Simulation summary

LiNbO3-type ZnGeO3, (11-20) surface plane, 7.5 Å thick film; PBEsol+D3; EA: 5.66 eV